Simulation summary

1. low-density a-InGaZnO₄ model with ρ = 5.53 g·cm⁻³, Zn atom (bonded to 4 O; 2.45 Å from the defect) at an O vacancy holding one H (charge +1; as H on metal; the missing O was bonded to 3 Ga and 1 Zn; nearest metals Ga at 2.1 Å, Zn at 2.2 Å, Ga at 2.4 Å, Ga at 2.5 Å and Ga at 3.1 Å): HSE06 on r2SCAN geometries (remark: such values missed their lab check; a learned potential made the glass; the structure isn't a minimum in HSE06) electric quadrupole interaction constant C_Q(⁶⁷Zn) 20.4 MHz